DFT (r2SCAN) gives tetragonal ZnSe (zinc monoselenide) (P4$_{2}$/mnm, no. 136) a mass density of 5.01 g/cm3 and a cohesive energy (E$_{coh}$) of 2.80 eV/atom. Experimentally, ZnSe (F-43m) has a density of 5.2 g/cm³ and a cohesive energy of 2.58 eV per atom (printed per chemical bond, four bonds per atom pair).
DFT (r2SCAN) gives a (110)-oriented surface of monoclinic cadmium zinc phosphide CdZnP$_{4}$ (C2, no. 5) a γ$_{surf}$ of 0.5 J m⁻².